First-principles data

Calculations on Sn2Se3 in P-3m1, no. 164 with r2SCAN+rVV10 yield a transport spin polarization (negative if minority spins dominate) of 0.00 %, a root mean square Fermi velocity of 5.03 10⁵ m/s, a minimum directional plasma frequency of 2.55 eV, a ρλ product of 32.0 10⁻¹⁶ Ω m², a best-axis ρλ product of 29.6 10⁻¹⁶ Ω m² and a resistivity–mean free path product along the least favorable axis of 38.2 10⁻¹⁶ Ω m². Calculations on Pd4LiO5 in P2/m, no. 10 with DFT-r2SCAN yield a formation energy per atom of -0.85 eV/atom.